PBE+D3(BJ) gives Ba2ZnN2 (space group Immm) (under -1% of biaxial strain in the (100) plane) a calculated widest band gap in the vicinity of the Fermi level of 0.387 eV and a calculated energy separation between the highest filled and lowest empty states of 0.387 eV.
HSE06 hybrid DFT gives the Al_As⁰ defect (3-fold site) in AlB3P2As2 (space group R3m) (32-atom cell) a calculated widest band gap in the vicinity of the Fermi level of 0.594 eV, a calculated energy separation between the highest filled and lowest empty states of 0.000 eV, a total spin moment ms of the cell of 0.000 μB and a highest spin moment of any atom of 0.000 μB.
B3LYP predicts that the V_Zn⁰ defect (site 2 of 2) in CdZn2O3 (space group P3m1) (24-atom cell) (remark: doubtful: the moment doesn't fit the electron count, so bands are partly filled on this k-mesh) has a calculated widest band gap in the vicinity of the Fermi level of 0.616 eV, a calculated energy separation between the highest filled and lowest empty states of 0.000 eV, a total spin moment ms of the cell of 1 μB and a highest spin moment of any atom of 0.375 μB.
HSE06@PBE gives the V_Al⁰ defect (site 2 of 4) in InAl2N3 (space group Cm) (36-atom cell) a calculated widest band gap in the vicinity of the Fermi level of 1.020 eV, a calculated energy separation between the highest filled and lowest empty states of 0.458 eV, a total spin moment ms of the cell of 2.999 μB and a highest spin moment of any atom of 0.231 μB.
r²SCAN0 predicts that Ba3Ti2O7 (space group Fmm2) has a calculated widest band gap in the vicinity of the Fermi level of 4.770 eV and a calculated energy separation between the highest filled and lowest empty states of 4.770 eV.
rev-vdW-DF2 gives GeSb2S4 (space group R3m) a calculated widest band gap in the vicinity of the Fermi level of 0.209 eV and a calculated energy separation between the highest filled and lowest empty states of 0.209 eV.
DFT (PBE) gives the Mg_Bi defect in GeBiSbSe4 (space group R3m) (1 in 4) a calculated widest band gap in the vicinity of the Fermi level of 0.254 eV and a calculated energy separation between the highest filled and lowest empty states of 0.000 eV.
HSEsol gives the Hg_Se⁰ defect in Cd2HgSeTe2 (space group P3m1) (24-atom cell) a calculated widest band gap in the vicinity of the Fermi level of 0.345 eV and a calculated energy separation between the highest filled and lowest empty states of 0.059 eV.
HSE06@PBE predicts that 4H-SiC (space group P63mc) has a calculated widest band gap in the vicinity of the Fermi level of 3.172 eV and a calculated energy separation between the highest filled and lowest empty states of 3.172 eV. In experiments on it, the band gap is 3.2 eV (4H, 298 K).
HSEsol predicts that the V_Hf⁰ defect (site 1 of 2) in Hf2ZrTiO8 (space group Pmm2) (24-atom cell) (remark: doubtful: the moment doesn't fit the electron count, so bands are partly filled on this k-mesh) has a calculated widest band gap in the vicinity of the Fermi level of 1.222 eV, a calculated energy separation between the highest filled and lowest empty states of 0.000 eV, a total spin moment ms of the cell of 3.5 μB and a highest spin moment of any atom of 0.632 μB.
HSE06 hybrid DFT gives the I_Cl⁰ defect in H12CrN4Cl2I (space group C2/m) (40-atom cell) a calculated widest band gap in the vicinity of the Fermi level of 3.643 eV, a calculated energy separation between the highest filled and lowest empty states of 3.643 eV, a total spin moment ms of the cell of 6 μB and a highest spin moment of any atom of 2.954 μB.
r2SCAN meta-GGA gives the Si_Sb defect (next to 2 Al and 2 Ga) in ordered Ga0.2Al0.8Sb (space group Cm) (1 in 15) a calculated widest band gap in the vicinity of the Fermi level of 1.322 eV and a calculated energy separation between the highest filled and lowest empty states of 0.000 eV. When Ga0.2Al0.8Sb (alloy, F-43m) is measured, the band gap is 1.49 eV (300 K, cast ingot, p-type 8.6e17 to 2.8e18 cm-3, optical).
HSE06 hybrid DFT gives the V_Ge⁰ defect (site 2 of 2) in Ge2BiSbTe5 (space group R3m) (36-atom cell) a calculated widest band gap in the vicinity of the Fermi level of 0.409 eV and a calculated energy separation between the highest filled and lowest empty states of 0.000 eV.
PBEsol+D3(BJ) gives the V_Cd⁰ defect in cadmium diphosphide (space group Pna21) (24-atom cell) (remark: doubtful) a calculated widest band gap in the vicinity of the Fermi level of 1.233 eV. In experiments on undoped CdP2 (phase not stated), the band gap is 2.02 eV.
HSE06@PBE predicts that sodium hydride (space group I4/mmm) (under +0.5% of biaxial strain in the (001) plane) has a calculated widest band gap in the vicinity of the Fermi level of 4.842 eV and a calculated energy separation between the highest filled and lowest empty states of 4.842 eV.
HSE06@PBE gives the Cl_i⁰ defect in Mg3FCl5 (space group P3m1) (36-atom cell) a calculated widest band gap in the vicinity of the Fermi level of 3.659 eV, a calculated energy separation between the highest filled and lowest empty states of 2.173 eV, a total spin moment ms of the cell of 1 μB and a highest spin moment of any atom of 0.249 μB.